DFT results

Formula  Symmetry  System  Functional  Remark  Result
SrSnSeTe  Pmm2  -  r2SCAN+rVV10  -  theoretical width of the largest electronic gap close to EF 0.498 eV; theoretical HOMO-LUMO gap 0.498 eV
HfV2MoO10  Pmn21  In substituting for Hf, 1 in 4  DD-r2SCANH  doubtful  theoretical width of the largest electronic gap close to EF 2.826 eV
LiZrRhSn intermetallic  F-43m  Ni substituting for Rh, 1 in 8  vdW-DF-C09  doubtful: the moment doesn't fit the electron count, so bands are partly filled on this k-mesh  theoretical width of the largest electronic gap close to EF 1.079 eV; theoretical HOMO-LUMO gap 0.000 eV
Mg2Zr4In9Pb intermetallic  Cm  middle pair  DFT-HSE06  doubtful: it includes the strain energy of another functional's geometry  pair binding energy (negative = bound) -0.090 eV
hafnium gallium nitride (Hf3GaN)  Cmcm  (110) surface, 9.5 Å film  HISS  -  DOS near EF (about ±0.2 eV) 0.490 states/eV per atom
LiTl2SbCl6  C2/m  Ge substituting for Sb, 1 in 4  DFT-HSE06  -  theoretical width of the largest electronic gap close to EF 2.054 eV; theoretical HOMO-LUMO gap 0.947 eV; total spin moment per cell 1 μB; largest local spin magnetic moment μ_spin 0.289 μB
barium strontium tin telluride (Ba2SrSnTe4)  Amm2  -  DFT-r2SCAN  -  electron effective mass 0.61 m0
yttrium tin antimonide (Y2Sn3Sb)  I41/amd  neutral Sn vacancy defect (12-fold site), 24-atom cell, from the pure elements  DFT-PBEsol  -  ΔEf 1.77 eV
KO2Cl  Cmcm  P substituting for O, 12.5% P  DFT-HSE06  -  theoretical width of the largest electronic gap close to EF 2.218 eV; theoretical HOMO-LUMO gap 2.218 eV; total spin moment per cell 1 μB; largest local spin magnetic moment μ_spin 0.321 μB
Ag3Cu  P4/nmm  -  MACE-MPA-0 (machine-learned potential)  -  E_f 0.03 eV atom⁻¹
Au5Ag4Ge  P4/mmm  (101) surface, 8.6 Å film  DFT-PBEsol  -  theoretical bandgap energy 0.00 eV
CaAg2Sn2 intermetallic  Fmmm  -  DFT-PBEsol  -  DOS near EF (about ±0.4 eV) 0.369 states/eV per atom